{"formula": "the first intermediate in the aqueous cleavage of the Ge-Ge bond of GeH2(GeH3)-GeH3 (a cluster model of germanium) by F⁻", "case": "2 further explicit waters, etchant at 1 mol/L, direct path with no adduct; at this point: with the bond broken and a new group on the center", "xc": "B3LYP-D4/C-PCM", "distance between the central Ge and the leaving Ge [Å]": 3.528, "germanium–fluorine distance in the new bond [Å]": 1.925, "∠(new ligand–central atom–leaving group) [°]": 164}